{"formula": "conversion of surface-bound cyclo[CCH2CH2CHCHCHCH2CH] to cyclo[CCH2CH2CCHCH2CHCH] by O adatoms, with OH* as co-product, on Ir(100)", "xc": "harmonic transition-state theory on RPBE//rev-vdW-DF2", "200 °C forward rate constant per site at unit coverages, log10(k/s⁻¹)": 3.6, "300 °C forward rate constant per site at unit coverages, log10(k/s⁻¹)": 5.1, "400 °C forward rate constant per site at unit coverages, log10(k/s⁻¹)": 6.2, "log10 of the backward rate constant in site⁻¹ s⁻¹ at 300 °C and unit coverages": 3.5}
{"formula": "GaAlSb2", "sg": "No. 115", "case": "As_{Ga} defect, alloy with ordered site occupancies", "xc": "r²SCAN+rVV10 with HSE06 band edges", "ZPL (e⁻ capture at q = +1) [eV]": 0.58, "E_rel (e⁻ capture at q = +1) [eV]": 0.08, "emission linewidth at 300 K for electron capture by the +1 charge state [eV]": 0.16}
{"formula": "monoclinic ZrO2", "sg": "P21/c", "case": "Al on Zr's site next to interstitial H, charge -1, spin 1/2, about C1 symmetry, nucleus: Zr with 7 O at 2.08 to 2.41 Å, with the most spin", "xc": "HSE06", "remark": "hardly checked against measurements for such a metal; this charge is never the stable one; much of the isotropic part may be the PAW potential's error; the isotropic part is numerically unsure by about 3 MHz; the orbital term is left out, and may be large; the isotropic part lacks core polarization", "isotropic component of the ⁹¹Zr hyperfine tensor [MHz]": 65.2}
{"formula": "amorphous oxide with a metal composition of In:Ga:Zn = 1:1:2", "case": "O atom (bonded to 1 Ga and 2 Zn; 2.82 Å from the defect) at interstitial H (charge -1; as H on metal; nearest metals Zn at 1.6 Å, Zn at 1.9 Å, Ga at 2.5 Å, Zn at 2.6 Å and Ga at 3.0 Å)", "xc": "r²SCAN", "remark": "not checked against measurements; a learned potential made the glass; usually not the lowest form at this charge; without the cell's charged background, about 0.2 eV higher per unit of positive charge; with the core hole its sign may differ", "initial-state ΔBE(O 1s) vs. the O mean in the defect-free film [eV]": -0.55, "O 1s binding energy shift in the initial-state approximation, relative to the same atom without the defect [eV]": -0.20}
{"formula": "HfZrO4", "sg": "Pc", "case": "Ta on Hf's site next to interstitial H, an ordered alloy, in its lowest form at each charge", "xc": "HSE06", "remark": "not checked against measurements", "lowest principal elastic dipole moment at charge -2 and E_F = E_v (positive sign: defect expands the lattice) [eV]": -0.9, "elastic dipole tensor, middle principal component, q = -2, E_F at VBM, positive if the defect expands the lattice [eV]": 4.3, "largest elastic dipole eigenvalue at charge -2, Fermi energy at the valence-band maximum (positive if the lattice expands) [eV]": 15.0}
{"formula": "bare β-Ga2O3(010)", "case": "surface O atom (bonded to N of the adsorbate; 2.0 Å above the adsorbate-free surface's top heavy atom) beside reacted NF3 (split into NO (with O from the slab, with no bond to the surface) and 3 × F (on Ga)), coverage 0.73 per nm²", "xc": "r²SCAN on r²SCAN+rVV10 geometries", "remark": "the surface is metastable, as it has a lower form; other products may be lower; less sure, as electrons probably drifted into a level that the hole pulls down", "QTAIM charge of O in the presence of the core hole, including the hole's charge [e]": -0.43}
{"formula": "the reaction SiCl3* → SiCl2* + Cl* on Si-terminated NiSi2(111) precovered with 7.8 O per nm²", "case": "1.15 nm² cell", "xc": "r²SCAN+rVV10//rev-vdW-DF2", "remark": "the same calculation in rev-vdW-DF2 missed its lab check on clean surfaces' barriers; the surface itself rearranges; the layer rearranges into a lower form than its reference; the layer has a lower arrangement that the search missed; counts from the reactant's rearranged layer; the search may have missed a lower arrangement of the layer; may include a further rebuilding of the surface", "energy barrier for the surface reaction from the adsorbed initial state [eV]": 0.21}
{"formula": "HfSiO4", "sg": "I41/amd", "case": "N on O's site next to Y on Hf's site, charge 0, spin 1, about Cs symmetry, nucleus: Si with 3 O at 1.58 to 1.60 Å and 1 N at 1.77 Å, 1.77 Å from the atom with the most spin", "xc": "PBEsol on HSE06 geometries", "net unpaired spin inside the atomic Voronoi polyhedron [electrons]": 0.002}
{"formula": "alpha-cristobalite SiO2 (101) surface carrying 4.9 × 10¹⁴ single silanols/cm²", "case": "band of the Hf-O stretch of OH bonded to Hf (mixed with the bend of OH bonded to Hf; the lower in wavenumber of 2 such; 2 modes per cell) at the reacting site before the step Hf-O-H* + ZrCl4 → Hf-O-ZrCl3* + HCl (earlier: HfCl4 binds at O-H and loses Cl as HCl, then H2O replaces the grafted group's Cl with OH, releasing HCl (three times)), slab model with a cell area of 1.6 nm²", "xc": "PBEsol", "remark": "not checked against measurements; rough, from few k-points", "in-plane infrared intensity I_x + I_y per cell [km/mol]": 440}
{"formula": "aqueous conversion of [Co(C3H3O4)(H2O)5]²⁺ (octahedral, singlet, ligand bound by 1 carboxyl O, protonated at carboxyl O) to [Co(C3H3O4)(H2O)4]²⁺ (octahedral, singlet, ligand bound by 2 carboxyl O, protonated at carboxyl O)", "case": "balanced by liquid water; ligand, in any protonation state: malonate", "xc": "r²SCAN-D4/SMD//B3LYP-D4 with no outer waters", "remark": "not checked against measurements", "standard Gibbs energy difference (products − reactants) at 25 °C [kJ mol⁻¹]": 2.6}
{"formula": "a-InGaZnO4 (cooling rate 3 K/ps)", "case": "O atom (bonded to 1 In, 2 Ga and 1 Zn; 2.64 Å from the defect) at an O vacancy with one H 3.4 Å away (charge -1; as H on metal; the missing O was bonded to 2 Ga and 2 Zn; the metals nearest to the vacant site are Zn at 1.3 Å, Zn at 1.6 Å, Ga at 2.3 Å, In at 2.8 Å and Ga at 3.2 Å)", "xc": "LAK on r²SCAN geometries", "remark": "such values missed their lab check; a learned potential made the glass; it may ionize in a larger cell; metals trap two of the electrons, and in HSE06 such forms are almost never as stable as charge +1", "¹⁷O quadrupole coupling constant (C_Q) [MHz]": 3.36}
{"formula": "non-crystalline In-Ga oxide of metal composition In:Ga = 1:2", "case": "metal atom (of those within 4 Å) whose 1s level changes most at interstitial H (charge +1)", "xc": "r²SCAN ΔSCF", "remark": "not checked against measurements; a learned potential made the glass; without the cell's charged background, about 0.2 eV higher per unit of positive charge; some sites aren't minima in HSE06; some sites include a lasting rearrangement of the glass", "mean In 3d core-level binding-energy shift over 11 In sites (relative to the In mean in the defect-free film) [eV]": 0.11, "In 3d BE shift vs. the defect-free film's In mean (lowest of 11 In sites) [eV]": -0.22, "In 3d core-level shift (CLS) from the mean In 3d BE of the defect-free film, maximum across the 11 sites that are In [eV]": 0.55, "In 3d XPS binding-energy shift from the element's average in the defect-free film (mean over the 3 sites 5-fold coordinated by O) [eV]": 0.24, "In 3d XPS binding-energy shift from the element's average in the defect-free film (mean over the 7 sites 6-fold coordinated by O) [eV]": 0.01}
{"formula": "gas-phase dissociation MoOCl(NEtMe) → MoCl(NEtMe) + O", "xc": "CCSD(T)//ωB97X-D3(BJ)", "remark": "not checked against measurements; some of this molecule's thresholds have a large triples correction; a ground state's spin is unsure", "bond dissociation energy (BDE) at 0 K [eV]": 6.64}
{"formula": "one extra Ta atom in 7% F fluorosilicate glass (SiOF)", "case": "most stable site in each amorphous cell, cell-averaged", "xc": "DD-PBE0 on r²SCAN geometries", "remark": "not checked against measurements; the glass is a bond-switching model; this method may prefer other sites", "(+3/+2) CTL above the VBM [eV]": 4.06}
{"formula": "AlN (aluminum nitride)", "case": "B_{Al}-Va_{N} associate, μ_tot(q = -2) = 1 μB, μ_tot(q = -3) = 0 μB, q = -2 in a metastable atomic configuration", "xc": "HSE06", "remark": "it has rearranged away from the named sites; one charge is never the lowest (negative U); the same atoms are lower as another defect; such values missed their lab check", "FWHM at 0 K of the luminescence from hole capture by a centre of charge -3 [eV]": 0.51}
{"formula": "Cd in place of Al at the 180° domain wall on (11-20) in wurtzite AlN", "case": "the armchair inversion boundary, charge -1, one defect per 107 Å² of wall, wall moving held flat", "xc": "r²SCAN+rVV10", "remark": "not checked against measurements; uncorrected for its images' field, which can attract the wall", "easier-direction activation barrier for a domain-wall step across the defect [eV]": 1.978, "migration barrier for the domain-wall step through the defect, harder direction [eV]": 1.978, "maximum cumulative energy rise as the domain wall passes the defect, easier direction [eV]": 2.293, "largest overall uphill energy for the domain wall to get past the defect, harder of the two directions [eV]": 2.293}